RhSbSe (P213): calculated and measured properties

### Lattice constant a
| source | value | notes |
|---|---|---|
| experiment | 6.176 Å | pyrite type, 298 K, ordered |
| r²SCAN | 6.224 Å | calculated |
| HSE | 6.18 Å | calculated |

### Density
| source | value | notes |
|---|---|---|
| experiment | 8.56 g/cm³ | pyrite type, 298 K, ordered, X-ray density |
| HSE | 8.54 g/cm³ | calculated |
| GGA-PBE | 8.24 g/cm³ | calculated |
| r2SCAN+rVV10 | 8.46 g/cm³ | calculated |
| r2SCAN+D4 | 8.46 g/cm³ | calculated |
| HSEsol | 8.76 g/cm³ | calculated |
| r²SCAN | 8.36 g/cm³ | calculated |